Calculated properties

amorphous In-Ga-Zn oxide (In:Ga:Zn = 2:1:2), In atom (bonded to 6 O; 3.77 Å from the defect) at an O vacancy holding one H (charge +1; as H on metal; the missing O was bonded to 2 In, 1 Ga and 1 Zn; nearest metals Zn at 1.9 Å, In at 2.2 Å, Ga at 2.4 Å, In at 2.6 Å and Zn at 3.1 Å) by LAK on r²SCAN geometries (remark: such values missed their lab check, which had only other elements; a learned potential made the glass; the sign means little, as η is near 1) -> ¹¹⁵In quadrupole coupling C_Q (eQV_zz/h) -292 MHz
scission of surface-bound Al(CH₃)F₂ into surface-bound AlF₂ and CH₃ on Rh(211) by RPBE//rev-vdW-DF2 -> activation energy (Ea) relative to the adsorbed reactant state 0.01 eV, transition-state energy relative to the gas-phase reactant -1.02 eV
Mo at the (21-31) twin boundary in hcp Ru, one solute per 0.93 nm² of boundary area by r2SCAN meta-GGA (remark: only its sign was checked against measurements; the host has moments that may be an artifact) -> change in Griffith work of interfacial separation per solute atom (Rice-Wang, negative if embrittling), solute at the energetically preferred site on either fracture surface 0.00 eV, ΔW_sep per unit area with the solute on its preferred fracture surface, at the most stable site 0.00 J/m2
the reaction C2H6* → 2 CH3* on Al-terminated γ-TiAl(110) by optB88-vdW//rev-vdW-DF2 (remark: not checked against measurements) -> energy change of the surface reaction, each species adsorbed on its own 0.57 eV